DFT results

compound & space group & system & functional & remark & result \\
\hline
hexagonal AlLa$_3$S$_7$Ti & P6$_3$, no. 173 & Br$_{\mathrm{S}}$ (site 3 of 3), 1 in 14 & PBEsol+DMFT & - & largest long-lived d-shell local moment in the paramagnetic state 1.801 Bohr magnetons; maximum short-time (τ = 0) d-shell moment 2.149 Bohr magnetons \\
rhombohedral In$_4$MgMnS$_8$ & R3m, no. 160 & Cl$_{\mathrm{S}}$ (next to 3 In and 1 Mg), 1 in 16 & PBEsol+DMFT & not the ground state & largest long-lived d-shell local moment in the paramagnetic state 4.796 Bohr magnetons; maximum short-time (τ = 0) d-shell moment 4.818 Bohr magnetons \\
tetragonal Ni$_2$Se$_4$Zn & I4$_1$/amd, no. 141 & - & PBEsol+DMFT & - & largest long-lived d-shell local moment in the paramagnetic state 0.255 Bohr magnetons; maximum short-time (τ = 0) d-shell moment 1.122 Bohr magnetons \\
tetragonal Ag$_2$AlCuSe$_4$ & I$\bar{4}$, no. 82 & - & PBEsol+DMFT & - & largest long-lived d-shell local moment in the paramagnetic state 0.023 Bohr magnetons; maximum short-time (τ = 0) d-shell moment 0.403 Bohr magnetons \\
L12 FePd3 & Pm-3m & Au substituting for Fe, 1 in 8 & PBEsol+DMFT & - & largest long-lived d-shell local moment in the paramagnetic state 2.992 Bohr magnetons; maximum short-time (τ = 0) d-shell moment 3.100 Bohr magnetons \\
LaNiO2 & P4/mmm & - & PBEsol+DMFT & - & largest long-lived d-shell local moment in the paramagnetic state 0.754 Bohr magnetons; maximum short-time (τ = 0) d-shell moment 1.082 Bohr magnetons \\
tetragonal Nb$_2$O$_7$Sr$_3$ & I4/mmm, no. 139 & Ta$_{\mathrm{Nb}}$, 1 in 4 & PBEsol+DMFT & - & largest long-lived d-shell local moment in the paramagnetic state 0.355 Bohr magnetons; maximum short-time (τ = 0) d-shell moment 1.560 Bohr magnetons \\
orthorhombic N$_4$Nb$_2$VZr (100) surface & Imm2, no. 44 & 4.5 Å film & PBEsol+DMFT & - & largest long-lived d-shell local moment in the paramagnetic state 0.965 Bohr magnetons; maximum short-time (τ = 0) d-shell moment 1.908 Bohr magnetons; quasiparticle mass renormalisation 1.276 \\
hexagonal GeMnTa & P$\bar{6}$2m, no. 189 & W$_{\mathrm{Ta}}$, 1 in 9 & PBEsol+DMFT & - & largest long-lived d-shell local moment in the paramagnetic state 1.288 Bohr magnetons; maximum short-time (τ = 0) d-shell moment 2.318 Bohr magnetons \\
orthorhombic MgO$_3$V & Cmcm, no. 63 & - & PBEsol+DMFT & - & largest long-lived d-shell local moment in the paramagnetic state 1.014 Bohr magnetons; maximum short-time (τ = 0) d-shell moment 1.585 Bohr magnetons \\
cubic Fe (111) surface & Fm$\bar{3}$m, no. 225 & 5.9 Å film & PBEsol+DMFT & - & largest long-lived d-shell local moment in the paramagnetic state 0.940 Bohr magnetons; maximum short-time (τ = 0) d-shell moment 2.084 Bohr magnetons; quasiparticle mass renormalisation 2.077 \\
trigonal Mo$_2$Nb & P$\bar{3}$m1, no. 164 & - & PBEsol+DMFT & - & largest long-lived d-shell local moment in the paramagnetic state 0.069 Bohr magnetons; maximum short-time (τ = 0) d-shell moment 1.763 Bohr magnetons; quasiparticle mass renormalisation 1.095 \\